At the LAK on r2SCAN geometries level, an In atom (neighbours O at 2.13, 2.14, 2.14, 2.15, 2.21 and 2.45 Å; nearest metal Zn at 3.02 Å; 3.59 Å from the defect) at an O vacancy (charge +1; the missing O was bonded to 3 Ga; nearest metals Ga at 1.8 Å, Ga at 1.9 Å, Ga at 2.2 Å, Zn at 2.8 Å and Ga at 3.5 Å) in amorphous oxide with a metal composition of In:Ga:Zn = 1:2:1 (remark: not checked against measurements; a learned potential made the glass; the isotropic part lacks core polarization; this form is never the stable one in HSE06) shows an isotropic ¹¹⁵In hyperfine coupling of 50.8 MHz, a principal ¹¹⁵In hyperfine value (smallest in size) of 47.7 MHz, a principal ¹¹⁵In hyperfine value (middle in size) of 48.3 MHz and a principal ¹¹⁵In hyperfine value (largest in size) of 56.5 MHz.
At the LAK on r2SCAN geometries level, an In atom (neighbours O at 2.11, 2.16, 2.17, 2.17, 2.27 and 2.36 Å; nearest metal In at 3.02 Å; 4.2 Å from the defect) at an O vacancy holding one H (charge 0; as H on metal; the missing O was bonded to 1 In and 2 Ga; nearest metals Ga at 1.7 Å, In at 2.2 Å, Ga at 2.4 Å, Ga at 3.4 Å and Ga at 3.8 Å) in amorphous oxide with a metal composition of In:Ga:Zn = 2:3:1 (remark: not checked against measurements; a learned potential made the glass; the isotropic part lacks core polarization; this form is never the stable one in HSE06) shows an isotropic ¹¹⁵In hyperfine coupling of 75.3 MHz, a principal ¹¹⁵In hyperfine value (smallest in size) of 72.6 MHz, a principal ¹¹⁵In hyperfine value (middle in size) of 72.8 MHz and a principal ¹¹⁵In hyperfine value (largest in size) of 80.7 MHz.
At the HSE06 on r2SCAN geometries level, an In atom (neighbours O at 2.10, 2.13, 2.17, 2.20 and 2.22 Å; nearest metal Zn at 2.99 Å; 2.16 Å from the defect) at an O vacancy with one H 2.7 Å away (charge 0; as H on metal; the missing O was bonded to 1 In and 3 Zn; the metals nearest to the vacant site are Zn at 1.9 Å, Zn at 2.0 Å, In at 2.2 Å, Zn at 2.2 Å and Zn at 3.1 Å) in amorphous oxide with a metal composition of In:Ga:Zn = 5:1:6 (remark: not checked against measurements; a learned potential made the glass; it may ionize in a larger cell; this method's Ga and In couplings were 30 to 70% too small in two measured radicals; the isotropic part lacks core polarization; this form is never the stable one in HSE06) shows an isotropic ¹¹⁵In hyperfine coupling of 163 MHz, a principal ¹¹⁵In hyperfine value (smallest in size) of 156 MHz, a principal ¹¹⁵In hyperfine value (middle in size) of 157 MHz and a principal ¹¹⁵In hyperfine value (largest in size) of 177 MHz.
At the HSE06 on r2SCAN geometries level, an In atom (neighbours O at 2.06, 2.11, 2.20, 2.28 and 2.60 Å; nearest metal In at 3.23 Å; 2.1 Å from the defect) at an O vacancy holding one H (charge 0; as H on metal; the missing O was bonded to 2 In and 2 Zn; nearest metals Zn at 2.0 Å, In at 2.1 Å, In at 2.1 Å, Zn at 3.2 Å and Zn at 3.5 Å) in amorphous oxide with a metal composition of In:Ga:Zn = 5:1:3 (remark: not checked against measurements; a learned potential made the glass; it may ionize in a larger cell; this method's Ga and In couplings were 30 to 70% too small in two measured radicals; the isotropic part lacks core polarization; this form is never the stable one in HSE06) shows an isotropic ¹¹⁵In hyperfine coupling of 1200 MHz, a principal ¹¹⁵In hyperfine value (smallest in size) of 1166 MHz, a principal ¹¹⁵In hyperfine value (middle in size) of 1169 MHz and a principal ¹¹⁵In hyperfine value (largest in size) of 1264 MHz.
According to HSE06 on r2SCAN geometries, an In atom (neighbours O at 2.07, 2.13, 2.16, 2.17 and 2.22 Å; nearest metal Ga at 2.97 Å; 5.39 Å from the defect) at an O vacancy with one H 3.9 Å away (charge 0; as H on metal; the missing O was bonded to 2 Ga and 1 Zn; the metals nearest to the vacant site are Zn at 1.4 Å, Ga at 1.9 Å, Ga at 2.3 Å, Zn at 3.1 Å and Zn at 3.7 Å) in amorphous oxide with a metal composition of In:Ga:Zn = 1:3:2 (remark: not checked against measurements; a learned potential made the glass; this method's Ga and In couplings were 30 to 70% too small in two measured radicals; the isotropic part lacks core polarization; this form is never the stable one in HSE06) has an isotropic ¹¹⁵In hyperfine coupling of 35.7 MHz, a principal ¹¹⁵In hyperfine value (smallest in size) of 33.4 MHz, a principal ¹¹⁵In hyperfine value (middle in size) of 33.5 MHz and a principal ¹¹⁵In hyperfine value (largest in size) of 40.3 MHz.
At the LAK on r2SCAN geometries level, an In atom (neighbours O at 2.09, 2.13 and 2.15 Å; H at 2.02 Å; nearest metal Zn at 2.96 Å; 1.73 Å from the defect) with the most spin in its sphere at an O vacancy with one H 2.7 Å away (charge 0; as H on metal; the missing O was bonded to 3 In; the metals nearest to the vacant site are In at 1.7 Å, Zn at 2.4 Å, In at 2.5 Å, Zn at 2.5 Å and Zn at 3.2 Å) in In-Zn-O in the amorphous phase (In:Zn at. ratio 2:1) (remark: not checked against measurements; a learned potential made the glass; the structure isn't a minimum in HSE06; it may ionize in a larger cell; the isotropic part lacks core polarization; this form is never the stable one in HSE06) shows an isotropic ¹¹⁵In hyperfine coupling of 3583 MHz, a principal ¹¹⁵In hyperfine value (smallest in size) of 3464 MHz, a principal ¹¹⁵In hyperfine value (middle in size) of 3472 MHz and a principal ¹¹⁵In hyperfine value (largest in size) of 3813 MHz.
At the LAK on r2SCAN geometries level, an In atom (neighbours O at 2.06, 2.06, 2.14, 2.25 and 2.26 Å; nearest metal Ga at 2.89 Å; 2.01 Å from the defect) at an O vacancy with one H 3.4 Å away (charge 0; as H on metal; the missing O was bonded to 2 In and 2 Ga; the metals nearest to the vacant site are Ga at 1.9 Å, In at 2.0 Å, Zn at 2.2 Å, Ga at 2.9 Å and Zn at 3.7 Å) in amorphous oxide with a metal composition of In:Ga:Zn = 3:2:1 (remark: not checked against measurements; a learned potential made the glass; the isotropic part lacks core polarization; this form is never the stable one in HSE06) shows an isotropic ¹¹⁵In hyperfine coupling of 300 MHz, a principal ¹¹⁵In hyperfine value (smallest in size) of 274 MHz, a principal ¹¹⁵In hyperfine value (middle in size) of 279 MHz and a principal ¹¹⁵In hyperfine value (largest in size) of 347 MHz.
According to LAK on r2SCAN geometries, an In atom (neighbours O at 2.06, 2.07, 2.12, 2.12 and 2.40 Å; nearest metal Ga at 3.17 Å; 3.98 Å from the defect) at an O vacancy with one H 2.4 Å away (charge 0; as H on metal; the missing O was bonded to 3 In and 1 Ga; the metals nearest to the vacant site are Ga at 1.6 Å, In at 2.3 Å, In at 2.5 Å, In at 3.6 Å and Ga at 3.8 Å) in amorphous In-Ga-Zn oxide (In:Ga:Zn = 3:1:1) (remark: not checked against measurements; a learned potential made the glass; it may ionize in a larger cell; the isotropic part lacks core polarization; this form is never the stable one in HSE06) has an isotropic ¹¹⁵In hyperfine coupling of 114 MHz, a principal ¹¹⁵In hyperfine value (smallest in size) of 111 MHz, a principal ¹¹⁵In hyperfine value (middle in size) of 111 MHz and a principal ¹¹⁵In hyperfine value (largest in size) of 121 MHz.